Calculated properties

formula & case & functional & remark & ΔE$_{seg}$ (bulk interstitial reference in NiSi$_{2}$, negative = segregation favored) [eV] \\
\hline
interstitial C at the Σ3 (111)[1-10] symmetric tilt grain boundary in fluorite NiSi2 & most stable interstitial site, one solute atom per 0.88 nm² & r2SCAN meta-GGA & not checked against measurements & -1.12 \\